Computed values

Q: What does DFT (r2SCAN) give for A15 Nb$_3$Ge in Pm$\bar{3}$n?
A: The ε″ (interband, 3 eV) is 21 and the ε″ (interband, 5 eV) is 11.

Task: estimate the DFT (r2SCAN) result for LaSc$_2$Ga$_3$ in P4/mmm.
Answer: ε″ (interband, 3 eV) 15 and ε″ (interband, 5 eV) 7.1

Q: What does DFT (r2SCAN) give for NiRuZnAl in Pmmm?
A: The ε″ (interband, 0.5 eV) is 34, the ε″ (interband, 0.75 eV) is 29, the ε″ (interband, 1 eV) is 22, the ε″ (interband, 1.25 eV) is 20, the ε″ (interband, 1.5 eV) is 21 and the ε″ (interband, 2 eV) is 19.

Q: What does DFT (r2SCAN) give for CuAu$_5$ in Amm2?
A: The ε″ (interband, 3 eV) is 7.3 and the ε″ (interband, 5 eV) is 4.6.

Task: estimate the DFT (r2SCAN) result for Th$_5$Sc$_3$ in P4/mmm.
Answer: ε″ (interband, 3 eV) 10 and ε″ (interband, 5 eV) 5.6

Q: What does DFT (r2SCAN) give for Mg3PdAl3Sn2 in P-62m?
A: The ε″ (interband, 3 eV) is 21 and the ε″ (interband, 5 eV) is 5.1.

Task: estimate the DFT (r2SCAN) result for Y$_4$Pd$_2$Ga$_5$ in P2/m.
Answer: ε″ (interband, 0.5 eV) 87, ε″ (interband, 0.75 eV) 53, ε″ (interband, 1 eV) 38, ε″ (interband, 1.25 eV) 30, ε″ (interband, 1.5 eV) 25 and ε″ (interband, 2 eV) 15

Task: estimate the DFT (r2SCAN) result for Pd$_3$Tl$_2$Se$_2$ in R$\bar{3}$m.
Answer: ε″ (interband, 3 eV) 11 and ε″ (interband, 5 eV) 5.6

Q: What does DFT (r2SCAN) give for EuNiH$_3$ in Pm$\bar{3}$m?
A: The ε″ (interband, 3 eV) is 6.2 and the ε″ (interband, 5 eV) is 3.0.

Q: What does DFT (r2SCAN) give for Co$_2$ZnSi in Fm$\bar{3}$m?
A: The ε″ (interband, 0.5 eV) is 17, the ε″ (interband, 0.75 eV) is 22, the ε″ (interband, 1 eV) is 25, the ε″ (interband, 1.25 eV) is 23, the ε″ (interband, 1.5 eV) is 20 and the ε″ (interband, 2 eV) is 16.

Task: estimate the DFT (r2SCAN) result for Rh3IrGa4 in P4/mmm.
Answer: ε″ (interband, 0.5 eV) 15, ε″ (interband, 0.75 eV) 20, ε″ (interband, 1 eV) 22, ε″ (interband, 1.25 eV) 21, ε″ (interband, 1.5 eV) 16 and ε″ (interband, 2 eV) 15

Task: estimate the DFT (r2SCAN) result for Ta$_3$Rh$_5$ in Cmmm.
Answer: ε″ (interband, 3 eV) 24 and ε″ (interband, 5 eV) 14

Task: estimate the DFT (r2SCAN) result for Ru.
Answer: ε″ (interband, 3 eV) 34 and ε″ (interband, 5 eV) 9.3

Q: What does DFT (r2SCAN) give for LaCo$_3$Ni$_2$ in P6/mmm?
A: The ε″ (interband, 3 eV) is 14 and the ε″ (interband, 5 eV) is 8.0.

Task: estimate the DFT (r2SCAN) result for Hf4NSe5 in C2/m.
Answer: ε″ (interband, 3 eV) 8.7 and ε″ (interband, 5 eV) 7.4

Task: estimate the DFT (r2SCAN) result for Zr3Sn in Cmcm.
Answer: ε″ (interband, 3 eV) 14 and ε″ (interband, 5 eV) 9.2